Formula & Symmetry & Theory & Bulk modulus K [GPa] & experiment \\
\hline
hcp Y & P63/mmc & PBE+D3 & 42 & bulk modulus = 41 GPa (298 K) \\